Computed values

[DFT-LDA] 1T-TiSSe, ultrathin sheet, 4 layers (remark: doubtful): work function φ = 5.71 eV
[r2SCAN+rVV10] Al3CuLa, film with its surfaces parallel to the (100) planes, about 8 Å thick: work function φ = 4.03 eV
[DFT (PBE)] WRuO4, (010) film, about 14 Å thick ({110} on the underlying tetragonal axes): work function φ = 5.20 eV
[DFT-LDA] MoReS4 (space group Cm), sheet, 1 layer: work function φ = 4.77 eV
[DFT (PBEsol)] Fe2NiO3, (001) film, about 13 Å thick, with Cu for the outermost Fe: work function φ = 4.72 eV
[PW91] Cr2WNbN2 (space group #129), (100) surface, 9.0 Å film (remark: doubtful): work function φ = 3.84 eV
[DFT (PBEsol)] MoP (space group #187), (11-20) surface, 11.3 Å film: work function φ = 4.65 eV
[DFT (PBEsol)] ZrHfS2Te2, ultrathin sheet (remark: doubtful): work function φ = 4.60 eV